Crystal & Case & Theory & Remark & Principal ²⁹Si hyperfine value (smallest in size) [MHz] & Principal ²⁹Si hyperfine value (middle in size) [MHz] & Principal ²⁹Si hyperfine value (largest in size) [MHz] \\
\hline
4H-SiC & iridium interstitial defect, 4H polytype, charge +2, spin 1/2, about Cs symmetry, nucleus: Si with 4 C at 1.86 to 1.88 Å, 4.03 Å from the atom with the most spin & HSE06 & this charge is never the stable one; sensitive to the k-mesh; the isotropic part lacks core polarization & -64.4 & -64.9 & -88.5 \\
diamond cubic Si & defect pair of gold at a substitutional site and a vanadium interstitial defect, charge +1, spin 1/2, about C2v symmetry, nucleus: Si with 4 Si at 2.33 to 2.42 Å and 1 V at 2.47 Å, 2.47 Å from the atom with the most spin, mean of 2 alike & HSE06 & the ground state is unsure; may be spin-contaminated; rough, as it's sensitive to the k-mesh; the isotropic part lacks core polarization & 45.9 & 47.4 & 51.4 \\
low quartz (SiO2) & defect pair of silicon-site carbon and a potassium interstitial defect, charge 0, spin 1/2, about C1 symmetry, nucleus: Si with 4 O at 1.59 to 1.64 Å, 2.74 Å from the atom with the most spin & HSE06 & the isotropic part lacks core polarization & -9.09 & -9.19 & -14.1 \\